Simulation summary

Q: What does rev-vdW-DF2 give for the elementary step MoO2Cl2* → MoOCl2* + O* on Si-terminated MoSi2(10-11) (hexagonal phase) (remark: the barrier may be too low, as DFT didn't follow the whole path)?
A: The Mo-O distance in the transition state (breaking bond) is 2.97 Å, the magnitude of the transition state's imaginary frequency (rigid slab) is 54 cm-1, the net Bader charge on the adsorbate in the transition state is -2.34 e and the zero-point correction to the forward barrier is -0.01 eV.

Task: estimate the rev-vdW-DF2 result for the reaction Mo(OH)* + H* → Mo* + H2O* on Mo(110) (remark: the saddle is only one stage's, and another may be higher; DFT didn't follow the whole path).
Answer: Mo-O distance in the transition state (breaking bond) 2.20 Å, O-H distance in the transition state (forming bond) 1.27 Å, magnitude of the transition state's imaginary frequency (rigid slab) 1292 cm-1, net Bader charge on the adsorbate in the transition state -0.23 e and zero-point correction to the forward barrier -0.07 eV

Q: What does rev-vdW-DF2 give for the reaction MoO* → Mo* + O* on Mo/N-terminated β-Mo2N(001) (remark: the saddle has no imaginary mode on a rigid slab)?
A: The Mo-O distance in the transition state (breaking bond) is 3.21 Å, the net Bader charge on the adsorbate in the transition state is -0.94 e and the zero-point correction to the forward barrier is -0.02 eV.